{"formula": "In2Ga3P3As2", "sg": "R3m", "case": "+1.5% biaxial strain in the (11-20) plane, other dimensions held", "xc": "MACE-MPA-0+D3(BJ) (machine-learned potential)", "elastic strain energy [meV atom⁻¹]": 5.421, "average in-plane normal stress (+ tensile, − compressive) [GPa]": 2.381}
{"formula": "half-Heusler TiIrAs", "xc": "DFT-HSE06", "effective mass of electrons [m0]": 0.32}
{"formula": "In2AlP3", "sg": "Cmc21", "xc": "DFT-PBEsol", "calculated lowest direct band-gap energy E_dir [eV]": 1.411}
{"formula": "BaZnIn2Ge", "sg": "Imm2", "xc": "DFT-PBEsol", "theoretical density [g/cm³]": 6.636, "average nearest-neighbor distance [Å]": 2.895, "unit-cell parameter a [Å]": 4.701, "unit cell dimension b [Å]": 4.793, "unit-cell edge length c [Å]": 11.22, "average distance from the Zn site to its 4 nearest neighbors [Å]": 2.789}
{"formula": "Ti2NbSi2", "sg": "P4/mbm", "case": "-1.5% uniaxial strain along [110]", "xc": "HSE12s+SOC", "mean atomic volume [Å^3/atom]": 15.0}
{"formula": "rock-salt ScP", "sg": "Fm-3m", "xc": "optB88-vdW", "remark": "without LO-TO splitting", "highest Γ-point phonon frequency [1/cm]": 301}
{"formula": "Cs2KZrOH5", "sg": "I4mm", "case": "-1% uniaxial strain along [100]", "xc": "DD-RSH-CAM+SOC", "calculated lowest direct band-gap energy E_dir [eV]": 5.339}
{"formula": "KMgPCl6", "sg": "P312", "xc": "r2SCAN+D4", "mean electronic dielectric constant ε_∞": 3.102, "directionally averaged long-wavelength refractive index": 1.761, "refractive index difference n_e − n_o": -0.166}
{"formula": "thortveitite (Sc2Si2O7)", "sg": "C2/m", "case": "+1.2% biaxial strain in the (001) plane", "xc": "DFT-PBEsol", "elastic strain energy [meV atom⁻¹]": 2.378, "average in-plane normal stress (+ tensile, − compressive) [GPa]": 2.748}
{"formula": "cubic MgO2", "xc": "SevenNet-0 (machine-learned potential)", "min. optical phonon freq. at Γ (imag. as negative) [1/cm]": 169.8}
{"formula": "Pd2In", "sg": "Fd-3m", "case": "on the lattice of Ni2In", "xc": "OFR2", "calculated bandgap [eV]": 0.00}
{"formula": "HgCd4STe4", "sg": "R3m", "case": "+1.6% biaxial strain in the (0001) plane, other dimensions held", "xc": "DFT-r2SCAN", "calculated bandgap [eV]": 0.32}
{"formula": "fluorite-type PtAl2", "case": "+2.25% shear strain between [001] and [110]", "xc": "DFT-PBEsol", "remark": "without LO-TO splitting", "highest Γ-point phonon frequency [1/cm]": 298}
{"formula": "Na2CdZn3AlGaS8", "sg": "P1", "xc": "MACE-MPA-0 (machine-learned potential)", "bulk modulus B [GPa]": 52}
{"formula": "InGaAlSb3", "sg": "Imm2", "xc": "DFT-r2SCAN", "theoretical density [g/cm³]": 5.136, "average nearest-neighbor distance [Å]": 2.700, "unit-cell parameter a [Å]": 4.442, "unit cell dimension b [Å]": 4.448, "unit-cell edge length c [Å]": 18.88, "average distance from the Sb site to its 4 nearest neighbors [Å]": 2.724}
{"formula": "Y2VCu3", "sg": "R-3m", "xc": "DFT-PBEsol", "D(E) averaged from about 0.2 eV below to about 0.2 eV above E_F [states/eV per atom]": 1.009, "spin polarisation of the electronic states near the Fermi level [%]": 1.72, "isotropic shear modulus μ (Hill approximation) [GPa]": 29.22, "Young's modulus (Voigt–Reuss–Hill average) [GPa]": 78.92, "elastic stiffness coefficient c11 [GPa]": 116.4, "elastic stiffness coefficient c12 [GPa]": 68.02}
{"formula": "MgTl2Se4", "sg": "P-42m", "xc": "DFT-PBEsol", "remark": "without LO-TO splitting", "highest Γ-point phonon frequency [1/cm]": 291}
{"formula": "L10 CrPt", "sg": "P4/mmm", "xc": "DFT (LDA)", "mean atomic volume [Å^3/atom]": 13.0}
{"formula": "SrPb4Se5", "sg": "Immm", "xc": "PET-MAD-S 1.6 (machine-learned potential)", "remark": "without LO-TO splitting", "highest Γ-point phonon frequency [1/cm]": 155}
{"formula": "ZnZr3O", "sg": "Pm-3m", "xc": "MACE-MPA-0 (machine-learned potential)", "ω_max(Γ) of the simulation cell [1/cm]": 504.2}
{"formula": "HfSnS4", "sg": "Pnc2", "xc": "DFT-PBEsol", "remark": "doubtful: the gap is so narrow that the bands may be crossed or inverted", "calculated bandgap [eV]": 0.04}
{"formula": "ScCu3AuSn", "sg": "R3m", "xc": "DFT-r2SCAN", "remark": "doubtful: the cell and its end members may not have kept one structure", "formation energy referenced to the F-43m phases of ScCu4Sn and ScAu4Sn [meV atom⁻¹]": -35.23}
{"formula": "BaAuIn3", "sg": "I4mm", "xc": "MS2", "calculated bandgap [eV]": 0.00}
{"formula": "SiC2N4", "sg": "Pn-3m", "xc": "vdW-DF3-opt2", "mean atomic volume [Å^3/atom]": 21.3}